{"compound": "Sb₂Se₃ (antimony selenide)", "space_group": "#11", "system": "(010) surface, slab thickness = 6.0 Å", "method": "DFT (LDA)", "remark": "doubtful: it includes the strain energy of another functional's geometry", "γ_surf [J m⁻²]": 0.52}
{"compound": "InPt₂Sc", "space_group": "#225", "system": "(110) surface, slab thickness = 11.5 Å", "method": "BLYP", "remark": "doubtful: it includes the strain energy of another functional's geometry", "γ_surf [J m⁻²]": 0.70}
{"compound": "Y4Sc3", "space_group": "I4/mmm", "system": "(101) surface, 6.8 Å film", "method": "DFT-r2SCAN", "remark": "doubtful: it includes the strain energy of another functional's geometry", "γ_surf [J m⁻²]": 1.15}
{"compound": "GaCo₂Ir", "space_group": "#216", "system": "(110) surface, slab thickness = 8.2 Å", "method": "MACE-MPA-0 (machine-learned potential)", "γ_surf [J m⁻²]": 1.74}